DFT results

* ordered Ge$_{0.75}$Si$_{0.25}$ [P1], Ga$_{Ge}$ defect (site 1 of 9), 1/18 substitution: DFT-r2SCAN lattice constant a 3.972 Å, lattice constant b 6.840 Å, lattice constant c 10.52 Å, mean distance from the doped site to its 4 nearest neighbours 2.408 Å, change in volume per atom 0.167 %